Within DFT (PBEsol), a P-on-S substitution in S2 Se1 Y2 in Immm (substituted fraction x = 1/14) is found to have a substitution energy of 3.27 eV.
Within r2SCAN+D4, Au substituting for Hg (site 2 of 2) in BeHg3Te4 in I-42m (1 in 12) (remark: doubtful: it includes the strain energy of another functional's geometry) is found to have a substitution energy of 0.68 eV.
Within DFT (PBEsol), a C-on-N substitution in MgSc2InN (magnesium scandium indium nitride) in P4/mmm (substituted fraction x = 1/8) is found to have a substitution energy of 2.77 eV.
Sn substituting for In in Mg3Pd4In2 in P-3m1 (1 in 8) was studied in r2SCAN meta-GGA, where its substitution energy equals 0.06 eV.
Within HSE06 hybrid DFT, a Sn-on-Ru substitution in Ti4RuAlN2 (titanium ruthenium aluminum nitride) in P-6m2 (substituted fraction x = 1/4) (remark: doubtful) is found to have a substitution energy of -0.23 eV.
An I-on-Se substitution in Cu3 Sb1 Se4 in P-43m (substituted fraction x = 1/16) was studied in PET-MAD-S 1.6 (machine-learned potential), where its substitution energy equals 0.21 eV.
Within r2SCAN+D3(BJ)-ATM, In substituting for Cd in Rb2CaCdF6 in Fm-3m (1 in 4) is found to have a substitution energy of 1.14 eV.
A Ca-on-Mg substitution in intermetallic Mg2NiCu3 in R-3m (substituted fraction x = 1/8) was studied in vdW-DF3-opt2 (remark: doubtful: it includes the strain energy of another functional's geometry), where its substitution energy equals -0.17 eV.
Within HSE06+D3(BJ), a Sb-on-Se substitution (site 3 of 7) in ordered ZrPtS0.5Se3.5 in P3m1 (substituted fraction x = 1/21) is found to have a substitution energy of 2.59 eV.
An Au-on-Pt substitution in Pt3NiSe8 (platinum nickel selenide) in R-3m (substituted fraction x = 1/12) was studied in DFT (PBEsol) (remark: doubtful: it includes the strain energy of another functional's geometry), where its substitution energy equals 1.43 eV.
Zn substituting for Sn in Ba4CaAl5Sn in P-6m2 (1 in 4) was studied in HSE06 hybrid DFT, where its substitution energy equals 2.02 eV.
A Ga-on-Al substitution in intermetallic LaPtNiAl in R3m (substituted fraction x = 1/8) was studied in r2SCAN+SOC (remark: doubtful: it includes the strain energy of another functional's geometry), where its substitution energy equals 0.25 eV.
A Cu-on-Ni substitution (site 1 of 4) in intermetallic MgSc3Ni8 in Cm (substituted fraction x = 1/24) was studied in r2SCAN meta-GGA, where its substitution energy equals 0.27 eV.
Within HSE06 hybrid DFT, Br substituting for Se in Sc5SeS4 in R-3m (1 in 4) (remark: doubtful: it includes the strain energy of another functional's geometry) is found to have a substitution energy of 1.42 eV.
Within DFT (PBEsol), Sb substituting for Te (4-fold site) in Ti4SnTe8 in R-3m (1 in 16) (remark: doubtful) is found to have a substitution energy of 0.71 eV.
Within DFT (PBEsol), a Cd-on-Ca substitution in CaScS2 (calcium scandium sulfide) in R-3m (substituted fraction x = 1/7) is found to have a substitution energy of 3.65 eV.
An Ag-on-Zn substitution in I1 Sb1 Zn1 in C2/c (substituted fraction x = 1/10) was studied in HSE06+D3(BJ), where its substitution energy equals 1.02 eV.
Within SevenNet-l3i5 (machine-learned potential), a Se-on-O substitution (site 3 of 4) in hexagonal YGaO3 in P6_3cm (substituted fraction x = 1/18) is found to have a substitution energy of 4.03 eV.
A C-on-S substitution in TiS2 (titanium sulfide) in I4_1/amd (substituted fraction x = 1/16) was studied in r2SCAN meta-GGA, where its substitution energy equals 4.98 eV.
Within DFT (PBEsol), H substituting for O (site 1 of 5) in CaGe2O5 in P-1 (1 in 20) is found to have a substitution energy of 4.12 eV.
Pt substituting for Cu in PdCu2In in P4/mmm (1 in 16) was studied in r2SCAN meta-GGA, where its substitution energy equals -0.82 eV.
Within r2SCAN meta-GGA, an O-on-N substitution (site 1 of 3) in C1 Hf2 N5 Zr4 in Pmmm (substituted fraction x = 1/20) is found to have a substitution energy of -1.39 eV.
Within HSE06 hybrid DFT, a Ga-on-In substitution in intermetallic BaCu2In in R-3m (substituted fraction x = 1/8) is found to have a substitution energy of -0.05 eV.
Within PBEsol+D3, a Sb-on-Ge substitution in Ge1 In1 O3 in P-31m (substituted fraction x = 1/6) (remark: doubtful: it includes the strain energy of another functional's geometry) is found to have a substitution energy of 2.18 eV.
P substituting for Te (site 1 of 3) in Ga4Al4Te3Se5 in P3m1 (1 in 9) was studied in rVV10, where its substitution energy equals 0.75 eV.
Au substituting for Hg (next to 2 Se and 2 Te) in Hg3SeTe2 in Imm2 (1 in 15) was studied in HSE06 hybrid DFT (remark: doubtful: it includes the strain energy of another functional's geometry), where its substitution energy equals 1.12 eV.
Within r2SCAN meta-GGA, a Lu-on-Y substitution in intermetallic Y2ScGa9 in P4/mmm (substituted fraction x = 1/4) is found to have a substitution energy of 0.15 eV.
Within r2SCAN+D3(BJ)-ATM, C substituting for S (site 1 of 2) in 4H-ZnS in P63mc (1 in 16) is found to have a substitution energy of 6.46 eV.
Bi substituting for Nb in Sr2AlNbO6 in Fm-3m (1 in 4) was studied in DFT-LDA (remark: doubtful: it includes the strain energy of another functional's geometry), where its substitution energy equals 8.02 eV.
Cd substituting for Sb in Hf4AlC2Sb in P-6m2 (1 in 4) was studied in SOGGA, where its substitution energy equals 0.26 eV.
An As-on-S substitution (site 2 of 2) in In2 S2 Se2 Zn1 in P1 (substituted fraction x = 1/10) was studied in r2SCAN+D3(BJ)-ATM (remark: doubtful: it includes the strain energy of another functional's geometry), where its substitution energy equals 2.08 eV.
Zn substituting for Cd (site 2 of 3) in MgCd7O8 in P3m1 (1 in 21) was studied in DFT (PBEsol), where its substitution energy equals -0.73 eV.